DFT results

elemental silicon, N–Zn complex (N_{Si}–Zn_{Si}), charge 0, spin 1/2, about Cs symmetry, nucleus: Si with 3 Si at 2.33 to 2.36 Å and 1 Zn at 2.39 Å, 3.87 Å from the atom with the most spin
functional: HSE06
remark: rough, as it's sensitive to the k-mesh; the isotropic part lacks core polarization
A_iso(²⁹Si): 12.8 MHz
b(²⁹Si) (A∥ = a + 2b): -1.16 MHz